First-principles data

With PBE0-D3(BJ)/SMD//B3LYP-D4 with 12 explicit outer waters, we obtain for the aqueous equilibrium [Fe(C2H7O7P2)(H2O)4]²⁺ + H2O ⇌ [Fe(C2H6O7P2)(H2O)5]⁺ + H⁺ (ligand, in any protonation state: 1-hydroxyethane-1,1-diphosphonate) (remark: the same calculation in ωB97M-V/SMD missed its lab check; the method's mean absolute error on like measurements is 2.2 log units) an acid ionization constant (pK_a) at 25 °C of 1.8.

With optB88-vdW//rev-vdW-DF2, we obtain for the elementary step SiCl2* → SiCl* + Cl* on Si-covered Mo(110) with 14.3 preadsorbed Si atoms per nm² (supercell area of 1.12 nm²) (remark: the same calculation in rev-vdW-DF2 missed its lab check on clean surfaces' barriers) an ETS − E(separately adsorbed products) of 0.74 eV, a transition-state energy relative to the gas-phase reactant of -1.17 eV and a ΔΔE_TS (covered − clean, each vs. gas phase) of 1.81 eV.

Calculations on the reaction AlMe3 → C3H8Al* + H* (by C-H scission, with the H going to the surface's N; AlMe3 = trimethylaluminium) on clean (100) surface of TiN (10 Pa gas pressure, 1.16 nm² cell) with transition-state theory on r²SCAN+rVV10 (remark: this method missed its lab check on sticking probabilities; the product can fall back, so it assumes a further step that takes 1 s; the product is barely a minimum; with estimated vibrations) yield a log10(r_net / s⁻¹) per site at 150 °C, competing reactions neglected of -16.9, a log10(r_net / s⁻¹) per site at 250 °C, competing reactions neglected of -13.8, a log10(r_net / s⁻¹) per site at 350 °C, competing reactions neglected of -11.6 and a log10(r_net / s⁻¹) per site at 450 °C, competing reactions neglected of -10.8.

Calculations on gaseous WOS (name: oxosulfidotungsten) with ωB97M-V//ωB97X-D3(BJ) (remark: a ground state's spin is unsure; spin-contaminated) yield a W 5d contribution to the orbital from which the electron is removed in vertical ionisation of 53 %, a W 6s contribution to the orbital from which the electron is removed in vertical ionisation of 36 %, a portion of the vertically ionised orbital falling outside the shells occupied in the free atoms of 5 % and a root-mean-square (RMS) radius of the orbital from which the electron is removed in vertical ionization of 1.5 Å.

With LAK on r²SCAN geometries, we obtain for an O atom (bonded to 3 In and 1 Zn; 3.17 Å from the defect) at an O vacancy holding one H (charge +1; as H on metal; the missing O was bonded to 4 In; nearest metals In at 2.0 Å, In at 2.2 Å, In at 2.8 Å, In at 3.0 Å and In at 3.6 Å) in amorphous In-Zn-O with In:Zn = 5:1 (remark: such values missed their lab check; a learned potential made the glass; the sign means little, as η is near 1) a ¹⁷O C_Q of 3.68 MHz.

Calculations on the gas-phase reaction HfCp2Me2 + H2O → HfCpMe2(OH) + CpH with transition-state theory on ωB97M-V//PBE0-D3(BJ) (remark: not checked against measurements; the barrier from the reactants' complex may be much higher) yield a common logarithm of the pseudo-unimolecular rate constant in s⁻¹ at 200 °C with the co-reactant at 100 Pa of -7.6, a common logarithm of the pseudo-unimolecular rate constant in s⁻¹ at 300 °C with the co-reactant at 100 Pa of -5.7 and a common logarithm of the pseudo-unimolecular rate constant in s⁻¹ at 400 °C with the co-reactant at 100 Pa of -4.4.

Calculations on a free-standing (111) film of 5 cation layers cut from cubic P-43m HfO2 (at -3% biaxial strain, bare, held to its symmetry) with r²SCAN+rVV10 (remark: not checked against measurements; keeps its phase only while its symmetry is held) yield an avg. cation Bader charge, cation layer no. 1 from positive polar face of 2.67 e, an avg. cation Bader charge, cation layer no. 2 from positive polar face of 2.68 e, an avg. cation Bader charge, cation layer no. 3 from positive polar face of 2.68 e, an avg. cation Bader charge, cation layer no. 4 from positive polar face of 2.68 e and an avg. cation Bader charge, cation layer no. 5 from positive polar face of 2.67 e.

Calculations on the reaction AuCl3(g) + e⁻ → AuCl2(g) + Cl⁻(g) with CCSD(T)//ωB97X-D3(BJ) (remark: not checked against measurements) yield a thermochemical threshold at 0 K of -2.21 eV.

With one-shot HSE06 on r²SCAN+rVV10 orbitals and geometries, we obtain for a free-standing (110) film of 3 cation layers cut from cubic (fluorite, Fm-3m) CeO2 (bare) (remark: not checked against measurements; the k-mesh can miss a band edge) an ionisation energy I (mean of top and bottom faces) of 5.31 eV.

With ωB97M-V without VV10//ωB97X-D3(BJ), we obtain for gaseous MeC≡CMe (name: 2-butyne) a μ of 0.00 D and a static isotropic electronic polarizability α_iso of 7.46 Å³.

With scalar-relativistic ωB97M-V, we obtain for an isolated Ru⁰–Pb⁰ atom pair (head-on impact, CM-frame energies, lowest electronic state obtained) (remark: not checked against measurements) an apsis of the collision at 300 eV of 1.000 Å, an apsis of the collision at 1000 eV of 0.750 Å and an apsis of the collision at 3000 eV of 0.550 Å.

Calculations on the surface reaction CH3CO_ads → CH3C_ads + O_ads on single-crystal Rh(111) with RPBE//rev-vdW-DF2 (remark: not checked against measurements) yield a ΔE_rxn (species adsorbed separately) of -0.18 eV.

With PBEsol on r²SCAN geometries, we obtain for an V atom inserted into amorphous SiO2 (defect charge +3, EF at mid-gap, mean over cells (lowest-energy site in each)) (remark: not checked against measurements; a learned potential made the glass) a solution energy referenced to bulk V of 5.83 eV and a solution energy relative to a free V atom of -0.15 eV.

With TASK on r²SCAN geometries, we obtain for Si-doped GaAs (F-43m, 3.4×10²⁰ cm⁻³, 1.56% of Ga sites substituted) (non-SOC calculation, ordered array of neutral impurities, host at its undoped r2SCAN lattice constants) (remark: not checked against measurements) a band velocity renormalization v/v_undoped at the Fermi surface (corrected for Brillouin-zone folding) of 0.99, an unfolded spectral weight at the Fermi level of 96 %, a proportion of the band's wavefunction weight on Si sites at E = EF of 5.0 % and a projected weight of the undoped band on the atom to be replaced, at the Fermi surface of 1.0 %.

With optB88-vdW//rev-vdW-DF2, we obtain for the elementary step Al(CH3CH(CH2)CH3)I2* → CH3CH(CH2)CH3* + AlI2* on Al3Ti(110) with Al termination (remark: the same calculation in rev-vdW-DF2 missed its lab check) a transition-state energy relative to the gas-phase reactant of -1.71 eV.

With GGA-PBEsol, we obtain for the perovskite phase of SrGeO3 (I4/mcm, relaxed at zero stress, pseudocubic axes a ≤ b ≤ c, monodomain, mechanically clamped response at 0 K) (remark: not checked against measurements; its symmetry isn't settled; the gap is narrow, which makes responses unsure) an εr along c between E = −1 and +1 MV/cm of 23.4, an induced polarization along c at 1 MV/cm of 1.98 μC cm⁻² and a stored energy density ∫E dP from 0 to 1 MV/cm along c of 0.99 J/cm³.

With RPBE//r²SCAN+rVV10, we obtain for the reaction SnH3* → SnH* + H2(g) (elimination from an adsorbed fragment; the group's H leaves with one of its own H atoms) at two bonded surface atoms (Ge-SnH3 and Ge-H) on otherwise H-covered Si(110) (1.25 nm² cell) (remark: not checked against measurements; the surface rearranged as it relaxed) an overall reaction energy, products separated of 0.27 eV, a ΔEr to the adsorbed product state, prior to desorption of 0.30 eV and an E_des (product) of -0.03 eV.

With r²SCAN-D4//ωB97X-D3(BJ), we obtain for gaseous SiOClBr (name: bromochlorooxosilicon) an adiabatic ionisation potential (AIP) of 10.34 eV.

Calculations on the gas-phase dissociation SnF4(NMe3)⁺ (in loosely held pieces) → SnF4 + NMe3⁺ with ωB97M-V//ωB97X-D3(BJ) (remark: not checked against measurements) yield an energy of dissociation at 0 K of 0.23 eV.

Calculations on the aqueous cleavage of the Ge-Ge bond of GeH(GeH3)(OH)-GeH3 (a cluster model of germanium) by OH⁻ (3 further explicit waters, etchant at 1 mol/L, associative path) with PBE0-D3(BJ)/SMD//B3LYP-D4 (remark: this method missed its lab check; ωB97M-V's barriers for Ge and SiGe are far above those from measured etch rates) yield a Gibbs energy of activation at 25 °C taken as the largest increase from the reactants or any preceding minimum of 76.5 kJ mol⁻¹ and a common logarithm of the transition-state theory (TST) rate per bond per second in 1 molar etchant at 25 °C of -0.6.

Calculations on an interstitial Cl atom (Cl_i) in B-tantalum(V) oxide with r²SCAN with HSE06 band edges (remark: a lower state may be missing; a further charge may be stable) yield a most positive thermodynamically stable charge state of 1 e and a q_min (lowest stable charge state) of -1 e.

Calculations on the reaction Te (adatom) + Sb (top layer) → Te (top layer) + Sb (adatom) (an adatom's exchange into the top layer) on clean GaSb(110) (1.58 nm² cell) with HSE06-D3(BJ)//r²SCAN+rVV10 (remark: not checked against measurements) yield a reaction energy of 0.17 eV.

With B2GP-PLYP-D3(BJ)//ωB97X-D3(BJ), we obtain for the gas-phase ion-pair formation e⁻ + PH(NMe2) → P(NMe2)⁺ + H⁻ + e⁻ (remark: not checked against measurements) a thermochemical threshold at 0 K of 9.37 eV.

Calculations on the aqueous cleavage of the Si-N bond of Si(NH2)2F-NHSiH3 (a cluster model of silicon nitride) by water (helped by acetic acid) (extra explicit waters: 3, etchant: 1 M, mechanism: associative, path: alternative to the lowest found) with PBE0-D3(BJ)/SMD//B3LYP-D4 (remark: this method missed its lab check; ωB97M-V's Si-N barriers are far below those from measured etch rates) yield a Gibbs energy of activation at 25 °C taken as the largest increase from the reactants or any preceding minimum of 36.2 kJ mol⁻¹.

With r²SCAN-D4//ωB97X-D3(BJ), we obtain for the gas-phase dissociative ionization e⁻ + CHF2CN → CHFCN + F⁺ + 2 e⁻ (parent molecule: difluoroacetonitrile) a thermochemical threshold at 0 K of 21.82 eV.

With r²SCAN-D4//ωB97X-D3(BJ), we obtain for the gas-phase dissociative electron attachment e⁻ + AlCl2(OSiMe3) → AlCl(OSiMe3) + Cl⁻ (remark: not checked against measurements) a thermochemical threshold at 0 K of 1.38 eV.

With HSE06-D3(BJ)//r²SCAN+rVV10, we obtain for the reaction O-H* + HfCl4 → O-HfCl3* + HCl at a full inhibitor layer of ethanol (bound by EtOH + OH* → C2H5O* + H2O; 4.5 per nm²), less one molecule per cell, on hydroxylated monoclinic ZrO2(-111), with 4.5 bridging OH per nm² (1.33 nm² cell) (remark: not checked against measurements) a reaction energy to the fully separated products, referenced to the separated reactants of -2.21 eV.

With ωB97X-D3(BJ), we obtain for gaseous ZnMe(OPh)⁻ (doublet, anion of: methyl(phenoxo)zinc) a zero-point vibrational energy of 3.488 eV.

With HSE06//r²SCAN+rVV10, we obtain for an otherwise bare anatase TiO2(101) slab carrying 7.8 adsorbed HCl per nm² (1.16 nm² supercell) a modification-induced vacuum level shift, measured against the potential deep inside the slab of 0.98 eV.

Calculations on the MoO2Br + SiBrCl3 abstraction channel of the gas-phase MoO2Br2 + SiCl3 reaction with transition-state theory with Eckart tunneling on PBE0-D3(BJ)//ωB97X-D3(BJ) (remark: not checked against measurements; overstated, as the saddle lies below the reactants) yield a base-10 logarithm of the limiting high-pressure rate constant k∞ in cm³ molecule⁻¹ s⁻¹ at 100 °C of -13.6, a base-10 logarithm of the limiting high-pressure rate constant k∞ in cm³ molecule⁻¹ s⁻¹ at 200 °C of -14.0, a base-10 logarithm of the limiting high-pressure rate constant k∞ in cm³ molecule⁻¹ s⁻¹ at 300 °C of -14.2 and a base-10 logarithm of the limiting high-pressure rate constant k∞ in cm³ molecule⁻¹ s⁻¹ at 400 °C of -14.3.

With CCSD(T)//ωB97X-D3(BJ), we obtain for gaseous Si(vinyl)Cl (name: chloro(vinyl)silicon) (remark: not checked against measurements) a vertical ionization potential of 9.05 eV, an adiabatic ionisation potential (AIP) of 8.59 eV, an electron affinity at the fixed neutral geometry of 0.80 eV, an AEA of 1.10 eV and a VDE of the anion of 1.25 eV.

Calculations on single Rh atom on freestanding 1H-phase MoS2 monolayer with both S atoms removed from each of two neighbouring columns with HSE06+rVV10 on r²SCAN+rVV10 geometries (remark: the same calculation in r2SCAN+rVV10 missed its lab check) yield an E_ads at the most favorable site, referenced to the isolated atom, positive for binding of 4.64 eV, an ETS − E_free atom for penetration through the sheet of -3.20 eV, an energy at the most stable site relative to an adatom on the pristine sheet of -2.00 eV and an energy at the through-sheet saddle point with respect to an adatom on the defect-free sheet of -0.56 eV.